Compound & Space group & Case & Method & Result \\
\hline
Rh4Be3Si & Im-3m & - & r2SCAN & E$_{form}$ -0.81 eV atom⁻¹ \\
Na$_2$CoP & P4/nmm & - & r2SCAN & V/N 22.4 Å3/atom \\
In$_2$HfCl$_6$ & P2$_1$/c & - & HSE06 & theoretical E$_g$ 3.91 eV \\
SrPa2O6 & P-3m1 & - & HSE06 & total magnetic moment per atom 0.00 μB per atom \\
La3SiBi2 & C2/m & - & r2SCAN & total magnetic moment per atom 0.00 μB per atom \\
CsAlF$_4$ & P4/mmm & - & PBEsol, harmonic & lowest non-acoustic phonon frequency at Γ using the PBEsol functional (negative values denote imaginary modes) 80 cm^-1; highest Γ-point phonon frequency without LO-TO splitting (PBEsol) 667 cm^-1; lowest phonon frequency at cell-doubling q-points (PBEsol, negative if imaginary) -29 cm^-1; PBEsol frequency of the most unstable phonon mode (negative, or 0 if no mode is unstable) -29 cm^-1; highest phonon frequency calculated with PBEsol 765 cm^-1 \\
LiAlVN$_3$ & Cc & - & r2SCAN & E$_{form}$ -1.18 eV atom⁻¹ \\
Ba2CrOsO6 & P63mc & transition: Curie & r²SCAN linear response & θ$_{CW}$ (linear response) -1029 K; linear-response magnon bandwidth W 208 meV \\
Mn$_2$Co$_2$PdSb & P-3m1 & - & r2SCAN & crystallographic density D$_x$ 8.95 g/cm3; cohesive energy per atom 3.97 eV atom⁻¹; DOS at E$_F$ 0.19 per eV per atom \\
CrF$_4$ & R-3 & - & r2SCAN & theoretical E$_g$ 0.71 eV \\
KNiBr$_3$ & Pnma & - & r²SCAN+U+rVV10 & crystallographic density D$_x$ 4.32 g/cm3; signed distance to the hull of all other phases (positive above) 4 meV per atom \\
YPtSi & Pnma & ISPIN = 1 & PBE & V/N 18.8 Å3/atom \\